Calculated properties

Calculations on a Ga-for-Hf substitution (Ga(Hf)) in ordered Hf0.5Zr0.5O2 [Pc] (polar orthorhombic phase, Hf and Zr in alternate (001) planes, charge 0, spin 1/2, about C1 symmetry, nucleus: O with 2 Hf at 2.02 to 2.23 Å and 1 Zr at 2.17 Å, 2.61 Å from the atom with the most spin) with HSE (remark: a lower, rearranged state exists) yield an isotropic ¹⁷O hyperfine coupling a of -13.9 MHz, an axial ¹⁷O hyperfine coupling b (A∥ = a + 2b) of -13.0 MHz, a quadrupole coupling eQVzz/h of ¹⁷O of 1.86 MHz, a field-gradient asymmetry η of 0.71, a net spin on the atom (in its Voronoi cell) of 0.074 electrons and a net s spin on the atom (in its PAW sphere) of 0.002 electrons. Calculations on an O vacancy with two H inside, in amorphous InGaO (cation ratio In:Ga = 1:1) (per-site values, averaged) with DD-PBE0 + transition-state theory with r2SCAN prefactors (remark: a learned potential made the glass; not checked against measurements) yield a log10 of the lowest-barrier hop's rate per second (charge 0, H moves among the metals, at 100 °C) of -5.0, a log10 of the lowest-barrier hop's rate per second (charge 0, H moves among the metals, at 250 °C) of 0.2 and a log10 of the lowest-barrier hop's rate per second (charge 0, H moves among the metals, at 400 °C) of 3.1.